{"compound": "CaCoGa4", "space_group": "Cmcm", "method": "HSE12s", "DOS within ~0.4 eV of E_F [states/eV per atom]": 0.379}